Calculated properties

gaseous InMe2(iPr-amd) (name: (N,N'-diisopropylacetamidinato)dimethylindium) was studied in binary-encounter-Bethe (BEB) theory on G0W0 levels//ωB97X-D3(BJ) (remark: not checked against measurements), where its total electron impact ionisation cross-section at 8 eV equals 0.0594 Å², its total electron impact ionisation cross-section at 10 eV equals 0.738 Å², its total electron impact ionisation cross-section at 12 eV equals 1.98 Å², its total electron impact ionisation cross-section at 15 eV equals 5.87 Å², its total electron impact ionisation cross-section at 20 eV equals 14.4 Å² and its total electron impact ionisation cross-section at 30 eV equals 26.8 Å².
Within binary-encounter-Bethe (BEB) theory on G0W0 levels//ωB97X-D3(BJ), gaseous Al(SiH3) (name: (silyl)aluminium) (remark: not checked against measurements) is found to have a total electron impact ionisation cross-section at 8 eV of 0.109 Å², a total electron impact ionisation cross-section at 10 eV of 1.00 Å², a total electron impact ionisation cross-section at 12 eV of 1.76 Å², a total electron impact ionisation cross-section at 15 eV of 3.71 Å², a total electron impact ionisation cross-section at 20 eV of 6.20 Å² and a total electron impact ionisation cross-section at 30 eV of 8.73 Å².
gaseous Mo(CO)(NO) (name: carbonyl(nitrosyl)molybdenum) was studied in binary-encounter-Bethe (BEB) theory on G0W0 levels//ωB97X-D3(BJ) (remark: not checked against measurements; a ground state's spin is unsure), where its total electron impact ionisation cross-section at 8 eV equals 0.205 Å², its total electron impact ionisation cross-section at 10 eV equals 1.25 Å², its total electron impact ionisation cross-section at 12 eV equals 2.37 Å², its total electron impact ionisation cross-section at 15 eV equals 3.80 Å², its total electron impact ionisation cross-section at 20 eV equals 6.48 Å² and its total electron impact ionisation cross-section at 30 eV equals 10.1 Å².
gaseous W(CO)2(NH3) (name: amminedicarbonyltungsten) was studied in binary-encounter-Bethe (BEB) theory on G0W0 levels//ωB97X-D3(BJ) (remark: not checked against measurements), where its total electron impact ionisation cross-section at 8 eV equals 0.898 Å², its total electron impact ionisation cross-section at 10 eV equals 2.50 Å², its total electron impact ionisation cross-section at 12 eV equals 3.86 Å², its total electron impact ionisation cross-section at 15 eV equals 5.87 Å², its total electron impact ionisation cross-section at 20 eV equals 9.34 Å² and its total electron impact ionisation cross-section at 30 eV equals 14.0 Å².